Simulation summary

Task: estimate the r²SCAN+rVV10 result for P6/mmm SrPd5(11-21) on C2/c NdNbO4(110) (remark: this method failed a lab check: work of separation).
Answer: work of separation 1.38 J/m²